* Cu2InGaS4 (I-4), (101) surface, ending in S over In, S and Ga and, on the other side, ending in Cu over S: DFT (r2SCAN) averaged surface energy E_surf 0.55 J m⁻², mean tensile surface stress averaged over in-plane directions -0.1 N/m
* Hf₂RhAl₃(011̄2) surface (R3̄m), outermost layer 2 Al, subsurface Hf and, on the other side, outermost layer Hf, subsurface RhAl: DFT (r2SCAN) averaged surface energy E_surf 2.20 J m⁻², mean tensile surface stress averaged over in-plane directions 2.1 N/m
* Sr₂Pt₂Ge(100) surface (Fdd2), outermost layer half a layer of Ge, subsurface Sr: DFT (r2SCAN) averaged surface energy E_surf 0.88 J m⁻², mean tensile surface stress averaged over in-plane directions 1.4 N/m
* La₂Zn₆Ge₃(0001) surface (P6̄2m), outermost layer Zn₃Ge₃, subsurface La₂Zn₃ and, on the other side, outermost layer La₂Zn₃, subsurface Zn₃Ge₃: DFT (r2SCAN) averaged surface energy E_surf 1.24 J m⁻², mean tensile surface stress averaged over in-plane directions 1.6 N/m
* BaCoP₂O₇(100) surface (P1̄), outermost layer O, subsurface O and BaCoO: r2SCAN+U averaged surface energy E_surf 0.68 J m⁻², occupied surface-state level above the bulk VBM 0.15 eV, unoccupied surface-state position below the conduction band edge 0.38 eV, mean tensile surface stress averaged over in-plane directions 0.3 N/m
* Ba4Sc3O10 (I4/mmm), (103) surface, ending in O over O, ScO and Ba and, on the other side, ending in O over ScO and Ba: DFT (r2SCAN) averaged surface energy E_surf 0.93 J m⁻², mean tensile surface stress averaged over in-plane directions 0.3 N/m
* TbAuGe(0001) surface (P6₃mc), outermost layer Au, subsurface Ge and, on the other side, outermost layer Tb, subsurface Ge: DFT (r2SCAN) averaged surface energy E_surf 1.41 J m⁻², mean tensile surface stress averaged over in-plane directions 0.8 N/m
* LiGaGe(101̄0) surface (P6₃mc), outermost layer 2 Li, subsurface GaGe and, on the other side, outermost layer GaGe, subsurface GaGe: DFT (r2SCAN) averaged surface energy E_surf 0.90 J m⁻², mean tensile surface stress averaged over in-plane directions 0.9 N/m